First-principles data

compound & symmetry & system & theory & remark & result \\
\hline
beta-Li3TaO4 & C2/c & Ge substituting for Ta, 1 in 4 & vdW-DF2 & - & net spin moment of the cell 1 μB; largest spin moment on one atom 0.383 μB \\
SrPt2O6 & P-31m & neutral oxygen monovacancy (V_O), 27-atom supercell, referenced to the pure elements & DFT-PBEsol & - & defect formation energy 2.01 eV \\
CsAgCl3 & I4/mmm & - & r²SCAN+SOC & - & density of states within about 0.4 eV of the Fermi level 0.220 states/eV per atom \\
Ba2IrPdIn4(0 1 0) & Amm2 & 6.8 Å thick & DFT-PBEsol & - & calculated band gap 0.00 eV \\
LaTa2Ru3 & P4/mmm & neutral lanthanum monovacancy (V_La), 24-atom supercell, referenced to the pure elements & MS-PBEl & doubtful: it includes the strain energy of another functional's geometry & defect formation energy 2.33 eV \\
Zn5SeTe4 & I-4m2 & (100) surface, 4.2 Å film & HISS & - & electron affinity 3.00 eV \\
RuCo2Cu & P4/mmm & neutral ruthenium monovacancy (V_Ru), 32-site supercell & DFT-PBEsol & - & density of states within about 0.4 eV of the Fermi level 1.241 states/eV per atom; spin polarisation near the Fermi level -29.86 %; net spin moment of the cell 34.85 μB; largest spin moment on one atom 1.706 μB \\
Rb2AgAuH6 & I4/mmm & neutral silver monovacancy (V_Ag), 40-site supercell & DFT-PBEsol & - & calculated widest gap near the Fermi level 1.128 eV; calculated gap between filled and empty levels 0.000 eV \\
SrNbIr(1 0 0) & P4/nmm & 6.8 Å thick & MS-PBEl & - & density of states within about 0.2 eV of the Fermi level 1.381 states/eV per atom \\
Ti3InN & Pm-3m & Rh substituting for Ti, 1 in 24 & DFT-r2SCAN & - & lattice constant a 4.181 Å; mean distance from the doped site to its 2 nearest neighbours 2.110 Å; change in volume per atom -0.029 % \\
Pt4Pd4Zn & I4/mmm & - & PET-OMat-S (machine-learned potential) & - & elastic constant C44 60.98 GPa; Poisson's ratio (Hill average) 0.381; longitudinal speed of sound in a polycrystal 4.086 km/s; transverse speed of sound in a polycrystal 1.793 km/s; elastic Debye temperature 242.9 K \\
ordered Ba0.5Sr1.5Cu & C2/m & copper-site gold (Au_Cu) (site 2 of 2), 1 in every 12 substituted & DFT (LDA) & - & density of states within about 0.4 eV of the Fermi level 0.706 states/eV per atom \\